DFT results

W3MoSe8 (P-6m2), Se vacancy, site 2h at 1/3 2/3 0.44, in the growth that favours it most | r²SCAN+rVV10 with HSE06 band edges | formation energy with the Fermi level at midgap: 2.16 eV
ordered In0.5Ga1.5O3 (Cm), F_O, under growth conditions most conducive to the defect, on the 2a site at (0.99, 0, 0.68) | r²SCAN with HSE06 band edges (remark: The perfect crystal gains by a distortion that a defect or a carrier set off in another calculation, so it is probably unstable at 0 K, and these numbers are for the undistorted form) | formation energy with the Fermi level at midgap: -1.53 eV
monoclinic copper germanium sulphide (Cc), Cu_Ge, in the growth regime where the defect forms most readily | r²SCAN with HSE06 band edges (remark: further charges may be stable) | formation energy with the Fermi level at midgap: 1.44 eV
ordered RbZnAs0.5P0.5 (P-6m2), Gd_Zn, Wyckoff 1c, x = 1/3, y = 2/3, z = 0, under growth conditions that most favour this defect | r²SCAN+rVV10 with HSE06 band edges (remark: further charges may be stable) | formation energy with the Fermi level at midgap: 2.33 eV
alpha-cuprous tetrachloroaluminate, Ni_Cu, in the growth regime where the defect forms most readily | r²SCAN with HSE06 band edges | formation energy with the Fermi level at midgap: 1.44 eV
Ga2Al2As2O9 (Pbam), As vacancy, in the growth that favours it most | r²SCAN with HSE06 band edges (remark: further charges may be stable) | formation energy with the Fermi level at midgap: 3.10 eV
Na2PtSe2 (Cmc2_1), F_Se, under growth conditions most conducive to the defect, on the 4a site at (0, 0.05, 0.26) | r²SCAN with HSE06 band edges | formation energy with the Fermi level at midgap: 2.38 eV
2H-gallium(III) antimonide, Vac_Sb, in the growth regime where the defect forms most readily | r²SCAN+rVV10 with HSE06 band edges | formation energy with the Fermi level at midgap: 1.81 eV
Bi4In2S9 (P-3c1), Vac_In, in the growth regime where the defect forms most readily | r²SCAN+rVV10 with HSE06 band edges | formation energy with the Fermi level at midgap: 0.62 eV
AuAlSe2 (Ibam), Mg_Al, in the growth regime where the defect forms most readily | r²SCAN+rVV10 with HSE06 band edges | formation energy with the Fermi level at midgap: -0.13 eV
strontium disulfide (I4/mcm), Se_S, in the growth regime where the defect forms most readily | r²SCAN with HSE06 band edges | formation energy with the Fermi level at midgap: 0.16 eV
orthorhombic YF3 (Pnma), interstitial Y, in the growth that favours it most | r²SCAN with HSE06 band edges | formation energy with the Fermi level at midgap: -0.98 eV